DFT results

According to PBEsol+U, R-phase BiFeO₃ has a hydrostatic piezoelectric coefficient d_h of 22.5 pC/N, a minimum principal strain per unit electric field along the polar axis of 3.3 pC/N, a maximum shear piezoelectric coefficient of 91.0 pC/N and a highest piezoelectric coupling k² for thickness-shear vibration of 31.6 %.
According to r²SCAN, rhombohedral NaNbO₃ (R3c) has a hydrostatic piezoelectric coefficient d_h of 13.9 pC/N, a minimum principal strain per unit electric field along the polar axis of -0.9 pC/N, a maximum shear piezoelectric coefficient of 171.0 pC/N and a highest piezoelectric coupling k² for thickness-shear vibration of 64.9 %.